Calculated properties

Crystal & Symmetry & System & Functional & Remark & Result \\
\hline
monoclinic HfO2 & P21/c & Sc on Hf's site, charge 0, spin 1/2, about C1 symmetry & DD-PBE0 on HSE06 geometries & a lower, rearranged state exists & total spin population on the Hf atoms -0.03 electrons; total spin population on the O atoms 1.04 electrons; total spin population on the Sc atoms -0.01 electrons \\
ordered Hf0.5Zr0.5O2 & No. 7 & silicon substituting for hafnium, polar o-phase, (001) planes stacked Hf/Zr/Hf/Zr, q = +1, spin state S = 1/2, local symmetry ~C1 & DD-PBE0 on HSE06 geometries & - & total spin population on the Hf atoms -0.02 electrons; total spin population on the O atoms 1.03 electrons; total spin population on the Si atoms 0.00 electrons; total spin population on the Zr atoms -0.01 electrons \\
hafnon (hafnium orthosilicate) & - & vacant oxygen site, charge state -3, total spin 1/2, point group approx. Cs & r2SCAN on HSE06 geometries & the state is in doubt & total spin population on the Hf atoms 0.48 electrons; total spin population on the O atoms 0.28 electrons; total spin population on the Si atoms 0.23 electrons \\